First-principles data

PBE0-D3(BJ) on r2SCAN+rVV10 geometries gives the reaction Si-O + HF → Si-F + H-O of one molecule with one Si-O bond in porous organosilicate glass (SiCOH) with two methyl groups to three Si (modelled as Si27C18O45H54) (at one 1.62 Å bond picked for a low transition state, with the attacked Si bonded to 3 O and 1 C, and the leaving O to 2 Si at an angle of 136° to the bond) (remark: the glass is a bond-switching model; the highest of 2 saddles) a theoretical gap of the cell at Γ (at the transition state) of 7.54 eV. PBE0-D3(BJ) on r2SCAN+rVV10 geometries predicts that the reaction Si-N + HBr → Si-Br + H-N of one molecule with one Si-N bond in amorphous SiCN:H dielectric whose H atomic fraction is 39% (represented by Si36N22C28H54) (single representative site, d(Si–N) = 1.77 Å, attacked Si coordination: 3 N + 1 C, leaving N coordination: 3 Si, ∠Si–N–Si = 118° and 122° to the breaking bond) (remark: the glass is a bond-switching model; the molecule is no longer intact at the start) has a theoretical gap of the cell at Γ (with the molecule beside it, before it reacts) of 5.42 eV.